Calculated properties

## tetragonal Ho1 Li1 Mg1 N4 W1 (I4̄)
DFT (r2SCAN) results
volume: 14 Å³ per atom

## monoclinic Al1 Ga1 S3 (Cc)
hybrid DFT (HSE06) results
calculated least direct gap: 3.36 eV

## monoclinic S33 Tm26 (Cm)
DFT (r2SCAN) results
remark: 4f moments left out
net moment: 0.0 μB per atom

## rhombohedral P4 Si2 Ta1 (R3m)
r2SCAN+D4 results
remark: the magnetic order is undecided
largest atomic moment: 0.15 μB
magnetisation: 0.03 T
size of the spin polarisation at Fermi level: 21 %
lead of parallel spins over the best other order: 3.6 meV per magnetic atom

## tetragonal Be2 Pt2 Tl1 (I4/mmm)
DFT (r2SCAN) results
density: 12.55 g/cm³
energy above competing phases: 393 meV/atom
cohesive energy: 4.43 eV/atom
states at Fermi level: 0.25 per eV per atom

## orthorhombic Hf1 O6 Ti2(113) (Pbcn)
DFT (r2SCAN) results
surface energy: 1.2 J/m²

## orthorhombic As2 Cd1 Zn1 (Pca2₁), carriers: holes
HSE06 with spin-orbit coupling where it matters, averaged at 300 K, over all directions results
mean hole mass in HSE06: 0.38 mₑ

## SrSc2Se4 (Pnma)
r2SCAN+rVV10 results
calculated band gap: 1.3 eV

## tetragonal Be4 C5 N10 Zn1 (P4₂/mmc)
r2SCANh results
remark: without LO-TO splitting
top optical phonon: 2171 cm⁻¹

## rhombohedral Mo2 O9 Pb3 (R3̄m)
r2SCANh results
volume: 13 Å³ per atom

## monoclinic Cu2 O11 Ta4 (C2/c), temperature: 300
Boltzmann equation in r2SCAN+U results
mean lattice thermal conductivity in r2SCAN+U at 300 K: 2.29 W/(m K)
mean width of the phonons, as a share of their frequency, in r2SCAN+U at 300 K: 3.3 %
share of the lattice thermal conductivity that is tunnelling between modes at 300 K by the Boltzmann equation in r2SCAN+U: 28.47 %

## tetragonal Ti3 W2 Zn1 (P4/mmm)
DFT (r2SCAN) results
calculated band gap: 0.0 eV